* FrAuNpTe3 in Cmcm, 237Np Mössbauer spectrum: r²SCAN+rVV10 chemical isomer shift of neptunium with respect to NpAl2 9 mm/s
* C10H12ClNO in P-1, #2: r²SCAN+rVV10 crystallographic density D_x 1.43 g/cc
* Y8NTe3S3 in R-3m: r²SCAN+rVV10 bare intraband plasma frequency ħω_p 2.21 eV, lowest unscreened intraband plasma energy over electric-field directions 1.05 eV, energy of the lowest-lying plasmon 16.21 eV, solar absorptance α_s (opaque) 52 %, visible light transmittance of a 10 nm film 44 %, energy width ΔE of the hyperbolic window 0.00 eV
* Sr2AgAu4Ga3 in P-4m2, #115: r2SCAN Ag 4d PDOS per atom integrated over occupied states 9.9, silver 4d band centre (filled states only, Fermi level at zero) -4.80 eV, Au 5d PDOS per atom integrated over occupied states 9.7, gold 5d band centre (filled states only, Fermi level at zero) -4.96 eV, Ga 4s PDOS per atom integrated over occupied states 1.5, gallium 4s band centre (filled states only, Fermi level at zero) -6.33 eV
* Ca2AgN in Cmcm: r2SCAN elastic modulus c11 113 GPa, elastic modulus c12 29.3 GPa, elastic modulus c13 29.2 GPa, elastic modulus c22 85.0 GPa, elastic modulus c23 34.5 GPa, elastic modulus c33 115 GPa
* Zr2AlSi3 in Amm2, #38: r2SCAN λ_dip (reflectance) 630 nm, dip reflectivity R_dip 48 %
* Cu6OF11 in P1, #1: r2SCAN dE_g/dP -23.1 meV/GPa, calculated volume deformation potential of the band gap a_V 2.06 eV, logarithmic volume derivative of the magnetic moment 0.07, incompressibility K 89.4 GPa
* CaBiVO5 in P2_1/c, #14: r2SCAN calculated lowest direct bandgap including spin-orbit interaction 3.49 eV
* BiCuO2 in P6_3/mmc, #194: r2SCAN electron DOS effective mass 0.42 m_0, N_c at 300 K 6.9e+18 cm^-3, splitting between the lowest and second-lowest conduction bands 0.73 eV, hole effective mass 1.6 m_0, valence band DOS mass 2.8 m_0, hole effective density of states (Nv) at 300 K 1.2e+20 cm^-3
* Sr2CaPt4Zn3 in P-4m2, #115: r2SCAN ε_2^inter(3 eV) 10, ε_2^inter(5 eV) 5.3
* CaPdBi in Pnma, #62: r2SCAN mean Bader charge on calcium atoms 1.40 e, mean Bader charge on palladium atoms -0.87 e, mean Bader charge on bismuth atoms -0.53 e
* SrPd2Ga3 in Cmcm, #63: r2SCAN (remark: metallic, and in good metals electrons carry most of the heat) Pugh's ductility index (B/G) 3.40, longitudinal sound velocity 4.02 km s⁻¹, speed of sound (transverse waves) 1.85 km s⁻¹, mean sound velocity v_m 2.08 km s⁻¹, θ_D 231 K, κ_ph,min 0.60 W/(m·K)
* LaGdO2Te in I4mm, #107: r2SCAN distance to the convex hull 13 meV per atom, E_coh 6.41 eV/atom, crystallographic density D_x 7.17 g/cc, energy of formation including the spin-orbit interaction -3.229 eV/atom
* Y3Mg3Au2Zn in P-62m, #189: r2SCAN L* 84, colour parameter a* 1, b* (CIELAB color) 4, chroma (C*_ab) 4
* TiV15O24 in P1, #1: r²SCAN+U net magnetization 0.14 T
* Ba2LaTeO6 in C2/m, #12: r2SCAN DOS at the Fermi level (SOC included) 0.26 per eV per atom
* Tl3CeBi2Se6 in C2/m, #12: r²SCAN+rVV10 onset of opposite-spin states below the top of the valence band 0.72 eV, E_CBM(opposite spin) − E_CBM 0.01 eV
* TlLa2NiO6 in P21/c: r²SCAN+U mean Bader charge on thallium atoms 1.54 e, mean Bader charge on lanthanum atoms 2.16 e, mean Bader charge on nickel atoms 1.45 e, mean Bader charge on oxygen atoms -1.22 e
* La3Zn2In2 in C2/m: r2SCAN La 5d PDOS per atom integrated over occupied states 2.3, lanthanum 5d band centre (filled states only, Fermi level at zero) -1.48 eV, La 4f PDOS per atom integrated over occupied states 0.1, lanthanum 4f band centre (filled states only, Fermi level at zero) -1.03 eV, Zn 3d PDOS per atom integrated over occupied states 9.9, zinc 3d band centre (filled states only, Fermi level at zero) -7.30 eV
* YMg4Cu in Pmma, #51: r2SCAN reflectance (λ = 450 nm) 67 %, reflectance (λ = 550 nm) 73 %, reflectance (λ = 633 nm) 73 %, reflectance (λ = 650 nm) 72 %
* SrLaMnRuO6 in Pc, #7: r²SCAN+U volume 13 Å³ per atom
* Ag3BiS3 in R3c: r²SCAN shifted to the HSE06 gap + spin-orbit coupling static refractive index n(0) 2.92, clamped-ion dielectric permittivity ε(∞) 8.50, optical constant n at 589 nm 3.50, double refraction at long wavelengths 0.122, Δn at 589 nm 0.283, direct absorption onset at α = 1 μm⁻¹ 1.99 eV
* Sc4Sb3Se in Pmm2, #25: r2SCAN formation energy from the elements -1.3 eV/atom
* MgAl2Se4 in R-3m: HSE06 calculated minimum direct band gap 2.09 eV, calculated electronic band gap E_g with SOC included 1.94 eV, calculated lowest direct bandgap including spin-orbit interaction 1.94 eV